DFT results

At the PET-MAD-S 1.6+D3(BJ) (machine-learned potential) level, wurtzite HgTe [P63mc] shows a lowest optical phonon at the zone centre (negative if imaginary) of 20.41 cm⁻¹. At the OFR2 level, CdSiP2 chalcopyrite (-0.75% biaxial strain in the (001) plane) shows a volume of 20.9 Å³ per atom. At the r2SCAN+D3(BJ) level, PdHF6 [C2/m] (+1.5% biaxial strain in the (001) plane, other dimensions held) shows an energy relative to the unstrained cell of -0.385 meV/atom and a mean in-plane stress, positive in tension of 0.635 GPa. According to TASK, ferroelectric TaLiO3 (remark: doubtful) has a mean electron mass of 1.04 electron masses. According to DFT (PBEsol), Ru5Mo2Nb3 [P4/mmm] has a theoretical band gap of 0.00 eV. At the rMS-RPBEl level, BiY2N2 [I4/mmm] shows a volume of 22.8 Å³ per atom. At the HSE06 hybrid DFT level, Hf2InN [R-3m] (+2% uniaxial strain along [11-20]) shows a theoretical band gap of 0.00 eV. According to TASK, CuSc2C2 [C2/m] (-3% uniaxial strain along [001]) has a density of states within about 0.2 eV of the Fermi level of 0.250 states/eV per atom. According to r2SCAN meta-GGA, Ti4Ba3SrO12 [Amm2] has a mean electron mass of 0.66 electron masses. At the PET-OMat-S (machine-learned potential) level, AuAgPd2W2 [Imma] shows a volume of 16.3 Å³ per atom. At the DFT (PBEsol) level, RuCo3Eu2Si4 [C222] shows a longest distance from Ru to its first shell of neighbours of 2.325 Å. According to DFT (PBEsol), AgMg2O6Br [R3] has a density of states within about 0.2 eV of the Fermi level of 0.874 states/eV per atom.